{"formula": "Y2Pd", "sg": "Pnma", "xc": "r²SCAN", "absorption cross section per particle volume (C_abs/V) for a small sphere immersed in water, 400 to 700 nm [μm²/μm³]": 22, "absorption cross section per particle volume (C_abs/V) for a small sphere immersed in water, 700 to 1350 nm [μm²/μm³]": 6.8}
{"formula": "La8Ge3Se4S", "sg": "R-3m", "xc": "r²SCAN+rVV10", "absorption cross section per particle volume (C_abs/V) for a small sphere immersed in water, 400 to 700 nm [μm²/μm³]": 15, "absorption cross section per particle volume (C_abs/V) for a small sphere immersed in water, 700 to 1350 nm [μm²/μm³]": 8.1}
{"formula": "Sr2Ir3CuGe4", "sg": "P-4m2", "xc": "r²SCAN", "absorption cross section per particle volume (C_abs/V) for a small sphere immersed in water, 400 to 700 nm [μm²/μm³]": 27, "absorption cross section per particle volume (C_abs/V) for a small sphere immersed in water, 700 to 1350 nm [μm²/μm³]": 4.6}
{"formula": "BaMg5Au3", "sg": "Cmcm", "xc": "r²SCAN", "absorption cross section per particle volume (C_abs/V) for a small sphere immersed in water, 400 to 700 nm [μm²/μm³]": 23, "absorption cross section per particle volume (C_abs/V) for a small sphere immersed in water, 700 to 1350 nm [μm²/μm³]": 4.3}
{"formula": "Cs7Au5H2", "sg": "Immm", "xc": "r²SCAN", "absorption cross section per particle volume (C_abs/V) for a small sphere immersed in water, 400 to 700 nm [μm²/μm³]": 4.7, "absorption cross section per particle volume (C_abs/V) for a small sphere immersed in water, 700 to 1350 nm [μm²/μm³]": 20}
{"formula": "La3Rh2In3", "sg": "C2/m", "xc": "r²SCAN", "absorption cross section per particle volume (C_abs/V) for a small sphere immersed in water, 400 to 700 nm [μm²/μm³]": 18, "absorption cross section per particle volume (C_abs/V) for a small sphere immersed in water, 700 to 1350 nm [μm²/μm³]": 5.7}
{"formula": "Ti4Te5S", "sg": "C2/m", "xc": "r²SCAN", "absorption cross section per particle volume (C_abs/V) for a small sphere immersed in water, 400 to 700 nm [μm²/μm³]": 16, "absorption cross section per particle volume (C_abs/V) for a small sphere immersed in water, 700 to 1350 nm [μm²/μm³]": 5.4}
{"formula": "SrScZn17", "sg": "R3m", "xc": "r²SCAN", "absorption cross section per particle volume (C_abs/V) for a small sphere immersed in water, 400 to 700 nm [μm²/μm³]": 8.9, "absorption cross section per particle volume (C_abs/V) for a small sphere immersed in water, 700 to 1350 nm [μm²/μm³]": 4.2}